clean tungsten (110) surface, reaction HfCpCl3 → Hf(C5H5)Cl2* + Cl* (HfCpCl3 = trichloro(cyclopentadienyl)hafnium) at a full inhibitor layer of aniline (bound by aniline → C6H6N* + ½ H2; 2.7 per nm²), 1.48 nm² cell by optB88-vdW//r2SCAN+rVV10 (remark: not checked against measurements; the top may be a constrained point on the way into the layer) => apparent activation energy relative to the separated reactants -0.70 eV